PBEsol ΔSCF on HSE06 geometries predicts that an O atom (bonded to 2 Hf at 1.97 to 2.31 Å and 1 Zr at 2.16 Å; 3.5 Å from the defect's centre; 2.3 Å into the amorphous Hf0.5Zr0.5O2 from the SiO2/Hf0.5Zr0.5O2 interface nearest the channel's lower face) at interstitial H (charge -1; 4.4 Å into the amorphous Hf0.5Zr0.5O2 from the SiO2/Hf0.5Zr0.5O2 interface nearest the channel's lower face) in a stack of Hf0.5Zr0.5O2/SiO2 on Si(001) (remark: atoms' shifts narrowly missed their lab check; one small model of the interface; includes a wider rearrangement of the stack; includes this model's interface dipole) has a final-state (screening) part of the O 1s shift (relative to the mean line inside the amorphous SiO2 on the channel's upper face without the defect) of -1.43 eV.

r2SCAN+rVV10 predicts that the reaction O-Mn(EtCp)* + H2O + H2O → O-Mn(OH)* + EtCpH + H2O (co-reactant's ligand exchange; following O-H* + Mn(EtCp)2 → O-Mn(EtCp)* + EtCpH; the grafted Mn is bonded to one O and one OH of the surface) on hydroxylated (101) surface of α-cristobalite SiO₂, 4.9 OH nm⁻², all single silanols (1.63 nm² simulation cell) (remark: not checked against measurements) has a co-adsorption energy of both molecules before reaction (negative if bound) of -1.79 eV, a reaction energy (from the separated reactants to the separated products) of 0.23 eV, a reaction energy (from the separated reactants to the adsorbed products, before desorption) of -1.67 eV and a desorption energy of both gaseous products of 1.90 eV.

r2SCAN molecular dynamics predicts that one impact of a neutral 25 eV He atom on (2×1)-reconstructed silicon (100) surface with one chlorine atom bonded to each dimer atom (normal incidence, aimed 0.1 Å from the highest Si atom, on a line passing 0.75 Å from an Cl 1.9 Å above the top and 0.10 Å from an Si at the top, slab at 0 K) (remark: not checked against measurements; one trajectory, not a mean) has a kinetic energy of the reflected He of 9.60 eV, a share of its energy that the reflected He keeps of 38.4 %, an exit angle of the reflected He (from the normal) of 20 degrees and a scattering angle of the reflected He (from its incident direction) of 160 degrees.

DFT (r2SCAN) predicts that V_O near the a-La₂O₃/a-HfO₂ interface (0.5 Å into the amorphous HfO2 from interface 1, total charge 0, reaction: the O vacancy + H2 → 2 H on its cations) (remark: one path at one site in one model; may include a change elsewhere in the stack; a lower spin state wasn't relaxed; not checked against measurements) has an energy of the transition state relative to the neutral site alone and H2 in the gas of 1.55 eV.

LAK on r2SCAN geometries predicts that indium-doped Si₃Ge (P-4m2) containing 3.8×10²⁰ cm⁻³ of substitutional In_Ge (3.12% of that sublattice) (ordered alloy, neutral dopants in a periodic supercell, undoped r2SCAN lattice parameters, without SOC) (remark: the same calculation in HSE06 missed its lab check) has an optical effective mass along c (undoped host with as many holes in rigid bands) of 0.338 m_e and an optical effective mass perpendicular to c (undoped host with as many holes in rigid bands) of 0.341 m_e.

ωB97X-D3(BJ) predicts that the PtHCl(CO)₂ + SiH₄ → PtH₂(CO)₂ + SiH₃Cl ligand-exchange transition state in the gas phase (step 2 of 2 on the singlet surface) has a Si-Cl distance (bond that the reaction forms) of 2.26 Å and a Si-Cl Mayer bond order (bond that the reaction forms) of 0.78.

ωB97M-V//r2SCAN+rVV10 gives the reaction Mg* + PEt3(g) → Mg(PEt3)* at a top Mg atom (originally bonded to 5 F) on MgF₂ (110) surface (in-plane supercell area: 1.58 nm2) (remark: not checked against measurements) a reaction energy of the ligand's uptake of -1.64 eV.

DFT (r2SCAN) predicts that Cd dissolved in NbN (space group P6̄m2) (chemical-potential range limited by precipitation of the pure elements or by vacancies forming spontaneously, without other compounds as competing phases) (remark: this method missed its lab check; a structure wasn't relaxed in its final electronic state; this route is in doubt) has an equilibrium activation energy of diffusion by N vacancies, from its most stable site (Nb-rich) of 9.25 eV and an equilibrium activation energy of diffusion by N vacancies, from its most stable site (N-rich) of 17.22 eV.

ωB97X-D3(BJ) gives the exit-channel complex of the gas-phase silylation Zr(N(CH₃)₂)4 + SiH₄ ⟶ Zr(N(CH₃)₂)3(SiH₃) + HN(CH₃)₂ (spin-zero state) a H-N distance (bond that the reaction forms) of 1.02 Å and a H-N Mayer bond order (bond that the reaction forms) of 0.94.

r2SCAN on HSE06 geometries gives an In substitutional on Ga neighboring a F substitutional on N in wurtzite GaN (charge +1, spin 1/2, about Cs symmetry, nucleus: N with 3 Ga at 1.92 to 1.93 Å and 1 In at 2.12 Å, 2.12 Å from the atom with the most spin, mean of 2 alike) (remark: this charge is never the stable one) a quadrupole coupling eQVzz/h of ¹⁴N of -0.26 MHz and a net spin on the atom (in its Voronoi cell) of 0.061 electrons.

PBEsol on HSE06 geometries predicts that a Pt substitutional on Al in α-Al₂O₃ (charge 0, spin 1/2, about C1 symmetry, nucleus: Al with 6 O at 1.84 to 1.99 Å, 2.81 Å from the atom with the most spin) (remark: the isotropic part lacks core polarization) has an isotropic ²⁷Al hyperfine coupling a of -5.54 MHz and an axial ²⁷Al hyperfine coupling b (A∥ = a + 2b) of 0.60 MHz.

r2SCAN+rVV10 with HSE06 band edges gives Zr on Sb's site in BiSbTe3 (space group P2/m) (an ordered alloy) (remark: a further charge may be stable; this method missed its lab check) a highest stable charge of 1 e and a lowest stable charge of 0.00 e.

hybrid DFT (HSE06) predicts that interstitial W in zinc-blende GaAs (space group F-43m) (charge +3, spin 3/2, about Td symmetry, nucleus: W with 4 Ga at 2.69 to 2.70 Å and 6 As at 2.80 to 2.81 Å, part of the defect and with the most spin) (remark: transition-metal guests' couplings missed their lab check; much of the isotropic part may be the PAW potential's error; the PAW potential made test molecules' isotropic parts too large; the orbital term is left out, and may be large; the isotropic part lacks core polarization; in a test radical the isotropic part was over 25% off the all-electron value) has a principal ¹⁸³W hyperfine value (smallest in size) of -70.2 MHz, a principal ¹⁸³W hyperfine value (middle in size) of -70.2 MHz and a principal ¹⁸³W hyperfine value (largest in size) of -70.2 MHz.

a mean-field microkinetic model on RPBE//rev-vdW-DF2 (worse than guessing on published processes) gives thermal ALD of TiAl on Al-terminated γ-TiAl(110) using sequential pulses of TiBr₄, Al(CH₃)₃ and H₂ (doses: 10 Pa for 2 s then 100 Pa for 10 s then 100 Pa for 10 s, with 5 s purges) (remark: this model missed its lab check; saturation is unsure, as dense layers rebuild the surface; the cycles deposit an excess of the co-reactant's metal, with solid C favoured; the co-reactant alone keeps depositing its own metal; not yet steady) a net Al growth per cycle (400 °C) of 1.6 atoms/nm² and a net Ti growth per cycle (400 °C) of 0.00 atoms/nm².

HSE06 (partly with r2SCAN force constants) + T-matrix and Boltzmann transport predicts that a Ni substitutional on Al in wurtzite AlN (orientation-averaged, 1E20 defects/cm3, defect charge -2 e, 1 unpaired e⁻, free-carrier scattering not included) (remark: the same calculation in r2SCAN missed its lab check on dopants that give free carriers; leaves out scattering by the defect's spin or reorientation; rough, as an atom is too loosely held to be harmonic) has a lattice thermal conductivity at 300 K (with only the defect's mass change) of 218 W/(m K).

r2SCAN with semicore states gives an O atom (bonded to 2 In and 1 Zn at 1.96 to 2.07 Å) in amorphous oxide with a metal composition of In:Ga:Zn = 1:1:2 (melt-quench model no. 8, without defects) (remark: such values missed their lab check; a learned potential made the glass) a quadrupole coupling C_Q of ¹⁷O of 3.81 MHz.